Simulation summary

We ran r²SCAN on rubidium uranate (Rb$_2$UO$_4$) (space group I4/mmm, No. 139) (temperature: 300) and found that its proportion of heat-carrying phonon scattering due to four-phonon interactions in an r2SCAN BTE calculation at 300 K is 15 % and its phonon MFP at 50% of cumulative κ$_L$ at 300 K from the Boltzmann transport equation with r2SCAN is 9.6 nm.

When half-Heusler TiNiGe (temperature: 300) is calculated with r²SCAN, the proportion of heat-carrying phonon scattering due to four-phonon interactions in an r2SCAN BTE calculation at 300 K is 4 %, the phonon MFP at 50% of cumulative κ$_L$ at 300 K from the Boltzmann transport equation with r2SCAN is 50.6 nm and the r2SCAN gain in phonon thermal conductivity at 300 K with all elements monoisotopic is 15.3 %.

When Na1 S5 Sc1 Zn3 (space group R3m, No. 160) (temperature: 300) is calculated with r²SCAN, the proportion of heat-carrying phonon scattering due to four-phonon interactions in an r2SCAN BTE calculation at 300 K is 10 % and the phonon MFP at 50% of cumulative κ$_L$ at 300 K from the Boltzmann transport equation with r2SCAN is 27.0 nm.

We ran r²SCAN on B2 Ba1 S4 (space group P4/nbm, No. 125) (temperature: 300) and found that its proportion of heat-carrying phonon scattering due to four-phonon interactions in an r2SCAN BTE calculation at 300 K is 7 % and its phonon MFP at 50% of cumulative κ$_L$ at 300 K from the Boltzmann transport equation with r2SCAN is 21.2 nm.

When B2 Ra1 S4 (space group P4/n, No. 85) (temperature: 300) is calculated with r2SCAN+rVV10, the proportion of heat-carrying phonon scattering due to four-phonon interactions in an r2SCAN BTE calculation at 300 K is 7 % and the phonon MFP at 50% of cumulative κ$_L$ at 300 K from the Boltzmann transport equation with r2SCAN is 14.1 nm.

We ran r²SCAN on Li3VO4 (space group P63mc) (temperature: 300) and found that its proportion of heat-carrying phonon scattering due to four-phonon interactions in an r2SCAN BTE calculation at 300 K is 6 % and its phonon MFP at 50% of cumulative κ$_L$ at 300 K from the Boltzmann transport equation with r2SCAN is 46.0 nm.

We ran r²SCAN on AgGaS2 (space group C222) (temperature: 300) and found that its proportion of heat-carrying phonon scattering due to four-phonon interactions in an r2SCAN BTE calculation at 300 K is 30 % and its phonon MFP at 50% of cumulative κ$_L$ at 300 K from the Boltzmann transport equation with r2SCAN is 10.9 nm.

We ran r²SCAN on Li2TiO3 (space group Cmc21) (temperature: 300) and found that its proportion of heat-carrying phonon scattering due to four-phonon interactions in an r2SCAN BTE calculation at 300 K is 6 % and its phonon MFP at 50% of cumulative κ$_L$ at 300 K from the Boltzmann transport equation with r2SCAN is 30.6 nm.

When F6 Ni1 Sr1 (space group R$\bar{3}$, No. 148) (temperature: 300) is calculated with r2SCAN+U, the proportion of heat-carrying phonon scattering due to four-phonon interactions in an r2SCAN BTE calculation at 300 K is 23 % and the phonon MFP at 50% of cumulative κ$_L$ at 300 K from the Boltzmann transport equation with r2SCAN is 6.3 nm.

We ran r²SCAN on C3 Co1 N3 Sr3 (space group P6$_3$/m, No. 176) (temperature: 300) and found that its proportion of heat-carrying phonon scattering due to four-phonon interactions in an r2SCAN BTE calculation at 300 K is 30 % and its phonon MFP at 50% of cumulative κ$_L$ at 300 K from the Boltzmann transport equation with r2SCAN is 24.2 nm.

When vanadium(V) oxide (V$_2$O$_5$) (space group C2/m, No. 12) (temperature: 300) is calculated with r2SCAN+rVV10, the proportion of heat-carrying phonon scattering due to four-phonon interactions in an r2SCAN BTE calculation at 300 K is 18 % and the phonon MFP at 50% of cumulative κ$_L$ at 300 K from the Boltzmann transport equation with r2SCAN is 12.6 nm.

When Rb2ThO3 (space group C2/m) (temperature: 300) is calculated with r²SCAN, the proportion of heat-carrying phonon scattering due to four-phonon interactions in an r2SCAN BTE calculation at 300 K is 21 % and the phonon MFP at 50% of cumulative κ$_L$ at 300 K from the Boltzmann transport equation with r2SCAN is 3.8 nm.

When Cu1 Se3 Tl1 Zr1 (space group Cmcm, No. 63) (temperature: 300) is calculated with r²SCAN, the proportion of heat-carrying phonon scattering due to four-phonon interactions in an r2SCAN BTE calculation at 300 K is 20 % and the phonon MFP at 50% of cumulative κ$_L$ at 300 K from the Boltzmann transport equation with r2SCAN is 3.2 nm.

When lutetia (Lu$_2$O$_3$) (space group R$\bar{3}$c, No. 167) (temperature: 300) is calculated with r²SCAN, the proportion of heat-carrying phonon scattering due to four-phonon interactions in an r2SCAN BTE calculation at 300 K is 4 % and the phonon MFP at 50% of cumulative κ$_L$ at 300 K from the Boltzmann transport equation with r2SCAN is 139.4 nm.

When Al1 F6 Li1 Yb1 (space group P$\bar{3}$1c, No. 163) is calculated with r²SCAN, the proportion of heat-carrying phonon scattering due to four-phonon interactions in an r2SCAN BTE calculation at 300 K is 10 %.

We ran r²SCAN on Cs2 Sn1 Te5 (space group I4/mcm, No. 140) (temperature: 300) and found that its proportion of heat-carrying phonon scattering due to four-phonon interactions in an r2SCAN BTE calculation at 300 K is 16 % and its phonon MFP at 50% of cumulative κ$_L$ at 300 K from the Boltzmann transport equation with r2SCAN is 6.9 nm.

We ran r²SCAN on O3 Pb1 Pt1 (space group Cmcm, No. 63) (temperature: 300) and found that its proportion of heat-carrying phonon scattering due to four-phonon interactions in an r2SCAN BTE calculation at 300 K is 6 % and its phonon MFP at 50% of cumulative κ$_L$ at 300 K from the Boltzmann transport equation with r2SCAN is 32.8 nm.

When CuTh2PN2 (space group P63/mmc) (temperature: 300) is calculated with r²SCAN, the proportion of heat-carrying phonon scattering due to four-phonon interactions in an r2SCAN BTE calculation at 300 K is 6 % and the phonon MFP at 50% of cumulative κ$_L$ at 300 K from the Boltzmann transport equation with r2SCAN is 45.8 nm.

We ran r²SCAN on Ba2 La2 Mg1 O12 W2 (space group R$\bar{3}$, No. 148) (temperature: 300) and found that its proportion of heat-carrying phonon scattering due to four-phonon interactions in an r2SCAN BTE calculation at 300 K is 8 % and its phonon MFP at 50% of cumulative κ$_L$ at 300 K from the Boltzmann transport equation with r2SCAN is 36.2 nm.

When Br1 I1 Zr1 (space group P$\bar{3}$m1, No. 164) (temperature: 300) is calculated with r2SCAN+rVV10, the proportion of heat-carrying phonon scattering due to four-phonon interactions in an r2SCAN BTE calculation at 300 K is 4 % and the phonon MFP at 50% of cumulative κ$_L$ at 300 K from the Boltzmann transport equation with r2SCAN is 57.9 nm.

When As1 Os1 P1 (space group P2/m, No. 10) (temperature: 300) is calculated with r²SCAN, the proportion of heat-carrying phonon scattering due to four-phonon interactions in an r2SCAN BTE calculation at 300 K is 2 % and the phonon MFP at 50% of cumulative κ$_L$ at 300 K from the Boltzmann transport equation with r2SCAN is 108.7 nm.

When aluminum tantalate (AlTaO$_4$) (space group P2/c, No. 13) (temperature: 300, grain: 20) is calculated with r²SCAN, the proportion of heat-carrying phonon scattering due to four-phonon interactions in an r2SCAN BTE calculation at 300 K is 3 % and the phonon MFP at 50% of cumulative κ$_L$ at 300 K from the Boltzmann transport equation with r2SCAN is 48.5 nm.

When monoclinic nickel diphosphide (temperature: 300) is calculated with r²SCAN, the proportion of heat-carrying phonon scattering due to four-phonon interactions in an r2SCAN BTE calculation at 300 K is 9 % and the phonon MFP at 50% of cumulative κ$_L$ at 300 K from the Boltzmann transport equation with r2SCAN is 119.5 nm.

When Be2 N2 Ra1 (space group I4/mcm, No. 140) (temperature: 300) is calculated with r²SCAN, the proportion of heat-carrying phonon scattering due to four-phonon interactions in an r2SCAN BTE calculation at 300 K is 11 % and the phonon MFP at 50% of cumulative κ$_L$ at 300 K from the Boltzmann transport equation with r2SCAN is 13.1 nm.